intermetallic Sc₂AuZn₂ (Cm, No. 8) by DFT-r2SCAN -> intraband plasma frequency 2.51 eV, root-mean-square Fermi velocity 2.66 ×10⁵ m/s, resistivity–mean free path product (ρλ) 22.7 ×10⁻¹⁶ Ω m², smallest intraband plasma frequency 2.04 eV, max. plasma freq. 2.89 eV, ρ × λ (best axis) 17.6 ×10⁻¹⁶ Ω m²
intermetallic CaMg₂Zn₂Ga₂ (R-3m, No. 166) by DFT-r2SCAN -> intraband plasma frequency 4.39 eV, root-mean-square Fermi velocity 8.06 ×10⁵ m/s, resistivity–mean free path product (ρλ) 21.1 ×10⁻¹⁶ Ω m², smallest intraband plasma frequency 3.34 eV, max. plasma freq. 4.83 eV, ρ × λ (best axis) 18.2 ×10⁻¹⁶ Ω m²